DFT results

Compound; Space group; System; Theory; Remark; Result
Si (silicon); -; substitutional Mg, charge +1, spin 3/2, about Td symmetry, nucleus: Si with 4 Si at 2.33 to 2.36 Å, 3.9 Å from the atom with the most spin, mean of 12 alike; r2SCAN on HSE06 geometries; a mean over unlike nuclei or directions; net spin within the atom's Voronoi cell 0.029 electrons
low-density amorphous InGaZnO₄ (5.24 g/cm³); -; In atom (bonded to 5 O at 2.04 to 2.31 Å), defect-free, melt-quenched sample 4; LAK on r2SCAN geometries; "such values missed their lab check, which had only other elements; a learned potential made the glass"; quadrupole coupling constant C_Q of ¹¹⁵In -368 MHz
Ru (ruthenium metal); Fm3̄m; Mo_Ru at the ISF on the (111) plane, relative to the bulk site; PBEsol on rescaled r2SCAN geometries (VASP); not checked against measurements; "site energy ΔE in a hexagonal (ABA) stacking environment, 1.1 Å from the central plane of the planar defect -0.010 eV; segregation energy in a cubic-stacked layer 3.2 Å from the fault centre -0.001 eV; segregation energy in a cubic-stacked layer 5.4 Å from the fault centre -0.013 eV"
pristine (111) face of Cu₂O; -; ordered monolayer of the phosphonic acid C11H25O4P (R-PO(OH)2 → RPO3H* + H*, R = 11-hydroxyundecyl, H* on a surface anion), surface density 4.84 molecules per nm², 3 in each cell; BEEF-vdW on rev-vdW-DF2 geometries; "not checked against measurements; a non-stoichiometric surface may be more stable; not every molecule is bonded to the surface; protons moved, so the layer isn't quite the equation's product; includes a rearrangement of the surface"; energy of reaction per attached molecule starting from the unfunctionalised substrate and the gas (negative if downhill) -2.28 eV